ScNiCuGa intermetallic (space group F-43m) | DFT-PBE | density: 6.84 g/cm³ | atomisation energy per atom: 4.21 eV atom⁻¹ | total density of states (TDOS) at E<sub>F</sub>: 0.59 per eV per atom
CsCaCo<sub>4</sub>As<sub>4</sub> (cesium calcium cobalt arsenide) (space group P4/mmm) | DFT-r2SCAN | bulk modulus K: 54 GPa